Crystal	Case	Theory	Remark	Result
dissociation of adsorbed cyclo[CH(O)CHCHCHCH] into cyclo[CCHCH(O)CHCH]* and H* on Mo(321)	-	RPBE//rev-vdW-DF2	-	energy barrier for the surface reaction from the adsorbed initial state 1.02 eV
reaction cymene* → cyclo[C(CH(CH3)2)CHCHC(CH2)CHCH]* + H* on Ru(0001)	cymene: p-cymene	rev-vdW-DF2	this method missed its lab check	energy barrier for the surface reaction from the adsorbed initial state 0.22 eV; E_TS − E(gas-phase reactant) -2.53 eV
reaction Rh(acac)(cod)* → Rh(cod)* + acac* on Rh(111) precovered with 5.1 H per nm²	1.57 nm² cell, acac: acetylacetonate, cod: 1,5-cyclooctadiene	RPBE//rev-vdW-DF2	DFT didn't follow the whole path; an earlier saddle may be higher; the reactant is unbound in this method, so this means little	energy barrier for the surface reaction from the adsorbed initial state 0.24 eV
splitting of SiHOH* into OH* and SiH* on the tetragonal MoSi2(112) surface with silicon as the outermost layer	-	r²SCAN+rVV10//rev-vdW-DF2	the same calculation in rev-vdW-DF2 missed its lab check	energy barrier for the surface reaction from the adsorbed initial state 0.47 eV